First-principles data

formula  symmetry  functional  remark  energy of mixing ΔE<sub>mix</sub> (reference states: Pb<sub>4</sub>SeS<sub>3</sub> and Sn<sub>4</sub>SeS<sub>3</sub>, both in space group Pm-3m) [meV/atom]
Pb<sub>3</sub>SnSeS<sub>3</sub>  Pm-3m, cubic  PET-MAD-S 1.6 (machine-learned potential)  doubtful: the cell and its end members may not have kept one structure  10.28
PbSn<sub>3</sub>SeS<sub>3</sub>  P4/mmm, tetragonal  HSE  doubtful: it includes the strain energy of another functional's geometry  8.760
Pb<sub>2</sub>Sn<sub>2</sub>SeS<sub>3</sub>  P4/mmm, tetragonal  PET-MAD-S 1.6 (machine-learned potential)  doubtful: the cell and its end members may not have kept one structure  10.05